Computed values

Sc₂Co₂Si (Immm) was studied in r²SCAN, where its volume equals 15 A^3/atom.
Within r²SCAN, Sc₆TeSe₃ (P2₁/m) is found to have a DOS(E_F) of 0.47 per eV per atom.